Calculated properties

We ran RPBE on rescaled r2SCAN geometries on a free-standing 0.66 nm thick (101) film of tetragonal Pt₂Si in I4/mmm, #139 (6 atomic planes, Pt termination top and bottom, bulk-truncated d12(Pt–Si) = 0.82 Å, 300 K, I ∥ [1-1-1]) (remark: not checked against measurements) and found that its G_ball/W is 4.15 G₀/nm, its specific ballistic conductance Gb/A is 0.483 ×10¹⁵ S/m², its ballistic conductance per unit area relative to bulk is 0.616 and its ratio of electrical conductivity to that of the bulk for a common constant relaxation time is 0.550.
We ran RPBE//rev-vdW-DF2 on the Si₃H₈* → SiH₃SiH₂SiH₂* + H* reaction on tmm-precovered (2.1 tmm/nm²) RuSi(110) of CsCl type with Ru/Si termination (0.97 nm² cell, tmm: trimethylenemethane) and found that its transition-state energy relative to the gas-phase reactant is -0.27 eV and its transition-state destabilisation relative to the clean surface, both energies referenced to the gas (positive = less stable) is 1.31 eV.
When thermal Ir ALD on Ir(111) with [Ir(hfac)(CO)₂] as precursor and O₃ as co-reactant (doses: 10 Pa for 2 s then 100 Pa for 10 s, with 5 s purges, hfac: hexafluoroacetylacetonate) is calculated with a mean-field microkinetic model on RPBE//rev-vdW-DF2 (worse than guessing on published processes) (remark: this model missed its lab check; the model has no sink for the precursor's carbon, so any that stays limits growth; saturation is unsure, as dense layers rebuild the surface; etching; that may be false, as this functional puts deposition too far uphill; etching may be this functional's error), the net growth per cycle (GPC) of Ir at 100 °C is -1.6 atoms/nm², the net growth per cycle (GPC) of Ir at 200 °C is -5.8e+06 atoms/nm², the net growth per cycle (GPC) of Ir at 300 °C is -5.3e+06 atoms/nm² and the net growth per cycle (GPC) of Ir at 400 °C is -4.9e+06 atoms/nm².
When Zr at the Σ3 (112)[1-10] symmetric tilt grain boundary in bcc W (one solute atom per 0.74 nm²) is calculated with PBEsol (remark: only its sign in r2SCAN was checked against measurements), the Rice-Wang change in cleavage work per impurity atom (negative when embrittling), impurity at its minimum-energy site on either cleaved surface is -1.40 eV.
We ran rev-vdW-DF2 on SiH3SiH2 adsorbed on Si-terminated CoSi2(111) precovered with 9.0 Cl per nm² (1.12 nm² cell) (remark: this method missed its lab check on clean surfaces; the layer rearranges into a higher form than its reference, and a lower one may exist; an adsorbed state may be short-lived; may include a further rebuilding of the surface) and found that its ΔEf [SiH₄(g)/H₂(g) reference] is 0.64 eV.
When a single Sb_ad on Si(111) with all top-layer Si atoms singly F-terminated is calculated with transition-state theory on PBEsol (remark: the same calculation in r2SCAN+rVV10 missed its lab check on barriers; the adatom is metastable, as it's lower once it enters or rearranges the surface; an idealized termination; the prefactor is assumed, and may be tenfold off; only a scale, as the barrier is under 3 kT), the adatom hop rate per path along the easy diffusion direction at 25 °C is 4.7e+12 s⁻¹, the adatom hop rate per path along the easy diffusion direction at 100 °C is 6.3e+12 s⁻¹, the adatom hop rate per path along the easy diffusion direction at 250 °C is 9.3e+12 s⁻¹ and the adatom hop rate per path along the easy diffusion direction at 400 °C is 1.2e+13 s⁻¹.
We ran r²SCAN on an O atom (bonded to 1 In and 2 Ga; 2.52 Å from the defect) at an O vacancy with one H 2.6 Å away (charge -1; as H on metal; the missing O was bonded to 3 In and 1 Ga; the metals nearest to the vacant site are In at 1.7 Å, Ga at 2.2 Å, In at 2.2 Å, Ga at 2.5 Å and Ga at 3.5 Å) in amorphous ternary oxide containing indium and gallium in a mole ratio of 2 to 1 (remark: not checked against measurements; a learned potential made the glass; metals trap two of the electrons, and in HSE06 such forms are almost never as stable as charge +1; without the cell's charged background, about 0.2 eV higher per unit of positive charge; with the core hole its sign may differ) and found that its initial-state contribution to the O 1s binding energy shift from the average over O atoms in the defect-free film is 0.67 eV and its change in the atom's initial-state O 1s binding energy on introducing the defect is 0.12 eV.
When the reaction WO2Cl2* + H* → WO2Cl* + HCl* on Si-terminated tetragonal WSi2(112) precovered with 7.2 H per nm² (1.24 nm² cell) is calculated with r2SCAN+rVV10//rev-vdW-DF2 (remark: the same calculation in rev-vdW-DF2 missed its lab check on clean surfaces' barriers; the layer rearranges into a higher form than its reference, and a lower one may exist), the Ea relative to separately adsorbed reactants is 1.83 eV and the transition-state destabilisation relative to the clean surface, both energies referenced to the gas (positive = less stable) is 0.28 eV.
We ran DD-PBE0 on HSE06 geometries on a defect pair of Lu substituting for Hf and W substituting for Hf in monoclinic HfO₂ (charge -1, spin 1, about C1 symmetry, nucleus: O with 2 Hf at 2.04 to 2.10 Å and 1 W at 2.07 Å, 2.07 Å from the atom with the most spin) and found that its isotropic part of the ¹⁷O hyperfine tensor is 2.31 MHz, its anisotropic ¹⁷O hyperfine coupling constant b (A∥ = a + 2b) is -2.84 MHz, its ¹⁷O quadrupole coupling constant is -2.91 MHz and its atomic spin population (Voronoi partitioning) is 0.082 electrons.
When a C atom (bonded to 3 F and C; one of 2 alike) of intact adsorbed hexafluoroacetylacetone (enol) on AlN(10-10) (clean surface) (areal coverage of 1.08 per square nanometer) is calculated with PBEsol ΔSCF on r2SCAN+rVV10 geometries (remark: not checked against measurements; at best metastable, as a reacted form is lower; less sure, as electrons probably drifted into a level that the hole pulls down), the ΔBE(C 1s) relative to the C bonded to 3 F and C in gaseous hfacH, average of 2 such atoms is -1.62 eV.
When Al₂O₃/In₀.₅Ga₀.₅As(110) interface with a nearby arsenic vacancy (5.0 Å from interface 1 toward the In₀.₅Ga₀.₅As bulk, top (110) In₀.₅Ga₀.₅As/Al₂O₃ boundary, bonds to 2 Ga + 2 In) is calculated with r²SCAN (remark: one site in one model; shallow levels aren't counted; includes a wider rearrangement of the stack), the stable charge state across the In₀.₅Ga₀.₅As band gap is 1 e.
We ran r2SCAN+rVV10 on the reaction O-SiH3* + MeOH → O-SiH2(OMe)* + H2 (co-reactant's ligand exchange; following O-H* + SiH3(NiPr2) → O-SiH3* + HNiPr2; the grafted Si is bonded to one O of the surface) on hydroxylated α-cristobalite SiO₂(101) (single silanols, 4.9 OH/nm²) (A_cell = 1.63 nm²) (remark: charges from the smooth valence density) and found that its Bader charge on the reacting Si atom in the transition state is 2.91 e.